aqueous [PtCl5(OH)]²⁻, octahedral, singlet by ωB97M-V/SMD//B3LYP-D4 with no outer waters => intrinsic atomic orbital charge on Pt 1.27 e, mean intrinsic atomic orbital charge per Cl ligand -0.54 e, intrinsic atomic orbital charge on the hydroxide ligand -0.56 e, intrinsic atomic orbital charge on the most positive H 0.371 e
InGaZnO₄ with an amorphous structure, O atom (of a hydroxyl; neighbours Ga at 1.90 Å (which has 4 O), In at 2.32 Å (6 O); H at 0.982 Å; 0.98 Å from the defect) at interstitial H (charge -1; as a hydroxyl; nearest metals Ga at 2.4 Å, Zn at 2.6 Å, In at 2.8 Å, Ga at 3.1 Å and Zn at 3.3 Å) by LAK on r²SCAN geometries (remark: such values missed their lab check; a learned potential made the glass; metals trap two of the electrons, and in HSE06 such forms are almost never as stable as charge +1; includes a lasting rearrangement of the glass) => quadrupole coupling C_Q of ¹⁷O 7.06 MHz, field-gradient asymmetry η 0.71
CH3I adsorbed on Co/Si-terminated CoSi(100) by rev-vdW-DF2 (remark: this method missed its lab check) => adsorption energy (negative if bound) -1.03 eV, formation energy (against CH4(g), HI(g) and H2(g)) -0.37 eV
gas-phase reaction B(NMe2)(OiPr)2 → B(OiPr)2 + NMe2 by a collision-limit estimate on r²SCAN-D4//PBE0-D3(BJ) (remark: not checked against measurements) => log10 of an upper bound on the high-pressure rate constant in s⁻¹ (200 °C) -27.3, log10 of an upper bound on the high-pressure rate constant in s⁻¹ (300 °C) -18.9, log10 of an upper bound on the high-pressure rate constant in s⁻¹ (400 °C) -13.1
a free-standing (111) film of 5 cation layers cut from polar orthorhombic (Pca21) ZrO2, polar axis c, with 2 × (O replaced by NH) on each face per 46 Å² cell by r²SCAN+rVV10 (remark: not checked against measurements) => mean bond length in cation layer 1 (counted from the polarization's positive face) 2.147 Å, mean bond length in cation layer 2 (counted from the polarization's positive face) 2.139 Å, mean bond length in cation layer 3 (counted from the polarization's positive face) 2.140 Å, mean bond length in cation layer 4 (counted from the polarization's positive face) 2.153 Å, mean bond length in cation layer 5 (counted from the polarization's positive face) 2.133 Å
gas-phase reaction GeCl2(py) → GeCl2 + pyridine, py: pyridine by a collision-limit estimate on ωB97M-V//PBE0-D3(BJ) (remark: not checked against measurements) => log10 of an upper bound on the high-pressure rate constant in s⁻¹ (200 °C) 7.9, log10 of an upper bound on the high-pressure rate constant in s⁻¹ (300 °C) 9.7, log10 of an upper bound on the high-pressure rate constant in s⁻¹ (400 °C) 10.9
hydroxylated α-cristobalite SiO₂(101) (single silanols, 4.9 OH/nm²), Hf atom (in C9H24HfN3O3; bonded to 3 N, and to 2 O of the surface) of the adsorbed product of the step O-Hf(NEtMe)3* + O3 → O-Hf(NEtMe)2(NMeCHMe-OOOH)* (earlier: Hf(NEtMe)4 binds at O-H and loses NEtMe as HNEtMe), coverage 0.61 per nm² by PBEsol ΔSCF on r²SCAN+rVV10 geometries (remark: not checked against measurements; the product may have lower forms; less sure for a transition metal in a compound) => core-level Hf 4f7/2 binding-energy shift (relative to Hf bonded to 4 N in gaseous Hf(NEtMe)4) 0.78 eV
the gas-phase reaction Zn(NEtMe)2 → Zn(NHMe)(NEtMe) + C2H4 by PBE0-D3(BJ) (remark: not checked against measurements) => activation enthalpy at 298 K (one step) 257.0 kJ/mol, activation entropy at 298 K and 1 bar (one step) 3 J/(mol K)
wurtzite AlN with 16.7% Lu on the cation sublattice, (0001) film at +1% biaxial strain, one quasi-random Al40Lu8N48 cell, single domain by r²SCAN+rVV10 (remark: not checked against measurements) => piezoelectric constant e33 2.09 C/m², piezoelectric constant e31 -0.66 C/m², piezoelectric constant e15 -0.25 C/m², piezoelectric constant e31,f of a clamped film -1.59 C/m²
clean monoclinic HfO₂(1̄11) surface, Si atom (bonded to 4 Cl, and to O of the surface) of intact adsorbed SiCl4, coverage 0.76 per nm² by HSE06 ΔSCF on r²SCAN+rVV10 geometries (remark: not checked against measurements; at best metastable, as a reacted form is lower) => core-level Si 2p3/2 binding-energy shift (relative to Si bonded to 4 Cl in gaseous SiCl4) -1.81 eV
elementary step SiHI* + * → SiI* + H* on NbSi₂(101̄2) with Si termination by harmonic transition-state theory on rev-vdW-DF2 (remark: this method missed its lab check on barriers) => log10 of the forward rate constant in s⁻¹ (200 °C) 13.0, log10 of the forward rate constant in s⁻¹ (300 °C) 13.1, log10 of the forward rate constant in s⁻¹ (400 °C) 13.1
pristine Pt(111), one impact of a neutral 6.8 eV Xe atom, incident at 45° from the normal, on a line that passes 1.72 Å from Pt at the top and 1.99 Å from Pt at the top, slab at 0 K, depths below the host's highest atom, negative above it by r²SCAN molecular dynamics (remark: one trajectory, not a mean) => gain in potential energy (at 1.3 fs) -0.06 eV, gain in potential energy (at 24 fs) -0.10 eV, gain in potential energy (at 44.4 fs) -0.11 eV, gain in potential energy (at 64.9 fs) 0.00 eV, gain in potential energy (at 85.7 fs) 0.51 eV, gain in potential energy (at 108.5 fs) 2.13 eV